Q: What does LDA give for cubic SnPdRhHf (F-43m) (remark: without LO-TO splitting)?
A: The highest optical phonon frequency at Γ is 160 cm⁻¹.

Q: What does PBEsol give for hexagonal InAg2Au3 (P-6m2) (shear strain of +1.5% between the [11-20] and [0001] directions) (remark: without LO-TO splitting)?
A: The highest optical phonon frequency at Γ is 168 cm⁻¹.

Task: estimate the PBEsol result for In2CoNiSb2 (R3m) (+1% biaxial strain in the (10-10) plane) (remark: without LO-TO splitting).
Answer: highest optical phonon frequency at Γ 193 cm⁻¹

Q: What does PBEsol give for baddeleyite (zirconium(IV) oxide) (remark: without LO-TO splitting)?
A: The highest optical phonon frequency at Γ is 738 cm⁻¹.
Experiment gives ZrO2 (P21/c) a highest zone-centre phonon of 757 cm⁻¹ (monoclinic, highest Raman-active mode, Raman spectroscopy).

Task: estimate the MACE-MPA-0 (machine-learned potential) result for tetragonal CoW2 (I4/mcm) (remark: without LO-TO splitting).
Answer: highest optical phonon frequency at Γ 240 cm⁻¹

Task: estimate the rVV10 result for TiSn2Se6 (C2/m) (remark: without LO-TO splitting).
Answer: highest optical phonon frequency at Γ 243 cm⁻¹

Q: What does PET-OMAD-S+D3(BJ) (machine-learned potential) give for trigonal InAg2ScO4 (P-3m1) (remark: without LO-TO splitting)?
A: The highest optical phonon frequency at Γ is 677 cm⁻¹.

Task: estimate the r²SCAN+D3(BJ) result for monoclinic iodine(I) bromide (IBr) (P21/c) (constrained to the ICl lattice) (remark: without LO-TO splitting).
Answer: highest optical phonon frequency at Γ 227 cm⁻¹

Task: estimate the MACE-MPA-0 (machine-learned potential) result for trigonal Al2Ga3Y (P-3m1) (remark: without LO-TO splitting).
Answer: highest optical phonon frequency at Γ 242 cm⁻¹

Q: What does r²SCAN+D3(BJ) give for HfSe2 (R-3m) (remark: without LO-TO splitting)?
A: The highest optical phonon frequency at Γ is 222 cm⁻¹.

Task: estimate the r2SCAN result for trigonal Al6N5P (P31m) ((0001) biaxial strain, ε = -2.4%) (remark: without LO-TO splitting).
Answer: highest optical phonon frequency at Γ 773 cm⁻¹

Q: What does PBEsol give for cubic GeF3 (Fm-3m) (remark: without LO-TO splitting)?
A: The highest optical phonon frequency at Γ is 593 cm⁻¹.

Task: estimate the PBEsol result for rhombohedral GaZnSbTe (R3m) (remark: without LO-TO splitting).
Answer: highest optical phonon frequency at Γ 223 cm⁻¹

Q: What does LDA give for monoclinic Sn5S2Te3 (Cm) ((001) biaxial strain, ε = +2%) (remark: without LO-TO splitting)?
A: The highest optical phonon frequency at Γ is 216 cm⁻¹.

Task: estimate the PET-MAD-S 1.6 (machine-learned potential) result for RbRaF6 (Pm-3) (remark: without LO-TO splitting).
Answer: highest optical phonon frequency at Γ 259 cm⁻¹

Q: What does PET-OMat-S (machine-learned potential) give for cubic FeBaO3 (Pm-3m) ((001) biaxial strain, ε = -0.75%) (remark: without LO-TO splitting)?
A: The highest optical phonon frequency at Γ is 439 cm⁻¹.

Q: What does PET-OMAD-S (machine-learned potential) give for monoclinic Sr4GeTeI2 (P2/m) (uniaxial strain ε = +3% along [100]) (remark: without LO-TO splitting)?
A: The highest optical phonon frequency at Γ is 158 cm⁻¹.

Task: estimate the PBEsol result for hexagonal SrNaP (P-62m) (remark: without LO-TO splitting).
Answer: highest optical phonon frequency at Γ 246 cm⁻¹

Task: estimate the PBEsol result for hexagonal KIBr2 (P63/mmc) (remark: without LO-TO splitting).
Answer: highest optical phonon frequency at Γ 208 cm⁻¹

Q: What does r2SCAN give for trigonal In3Pd2Cu (P-3m1) (remark: without LO-TO splitting)?
A: The highest optical phonon frequency at Γ is 157 cm⁻¹.

Q: What does r2SCAN give for TaRhFe (P63/mmc) (remark: without LO-TO splitting)?
A: The highest optical phonon frequency at Γ is 280 cm⁻¹.

Q: What does PBEsol give for monoclinic SnCdS2 (C2/m) ((001) biaxial strain, ε = +1.2%) (remark: without LO-TO splitting)?
A: The highest optical phonon frequency at Γ is 240 cm⁻¹.

Q: What does PBEsol give for cubic trichromium silicide (Cr3Si) (Fm-3m) (remark: without LO-TO splitting)?
A: The highest optical phonon frequency at Γ is 389 cm⁻¹.

Q: What does r2SCAN give for rhombohedral IrNaF6 (R-3) (remark: without LO-TO splitting)?
A: The highest optical phonon frequency at Γ is 669 cm⁻¹.